DFT results

Q: What does r²SCAN+D3(BJ)-ATM give for a (11-20)-oriented ordered Cd0.6Hg0.4S0.6Se0.4 surface (R3m) (8.6 Å slab)?
A: The electron affinity χ is 4.5 eV.

Task: estimate the DFT-LDA result for a (11-20)-oriented Zn3BeS3Se surface (R3m) (5.6 Å slab).
Answer: electron affinity χ 3.9 eV